ordered AlSb0.125As0.875 (F-43m, no. 216), point defect Si_Al, site 16e of an ordered alloy, neighbours 3×As and 1×Sb, ⟨d⟩ = 2.49 Å / HSE (remark: this method missed its lab check) / highest stable defect charge state 1 e / lowest charge state that is stable 0.00 e
wurtzite ZnO (P6_3mc, no. 186), point defect Pt_i / HSE (remark: a further charge may be stable; a lower state may be missing; this method missed its lab check) / highest stable defect charge state 4 e / lowest charge state that is stable 0.00 e
luzonite Ga0.75Al0.25As, point defect Hf_Al, atomically ordered alloy / DD-RSH-CAM (remark: this method missed its lab check) / highest stable defect charge state 1 e / lowest charge state that is stable 0.00 e
ZrSiO4 (I41/amd), interstitial Mn / r2SCAN with HSE06 band edges (remark: a lower state may be missing; a further charge may be stable) / highest stable defect charge state 4 e
zinc blende CdTe (F-43m, no. 216), point defect I_Te / r2SCAN+rVV10 with HSE06 band edges (remark: this method missed its lab check) / highest stable defect charge state 1 e / lowest charge state that is stable 0.00 e
α-TeO2, point defect Rh_Te / r2SCAN with HSE06 band edges (remark: a further charge may be stable; the carriers may be the host's own; a charge may not be stable) / highest stable defect charge state 4 e / lowest charge state that is stable -5 e
cubic Sc2O3, point defect Ga_Sc, site 8a, first coordination shell 6 × O, average site–O distance 2.12 Å / HSE (remark: a lower state may be missing; a further charge may be stable) / highest stable defect charge state 0.00 e / lowest charge state that is stable -2 e
Al7BN8 (Cm, no. 8), point defect Nb_Al, ordered alloy, Wyckoff position 4b, coordinated by 4 N at an average distance of 1.90 Å / DD-RSH-CAM / highest stable defect charge state 2 e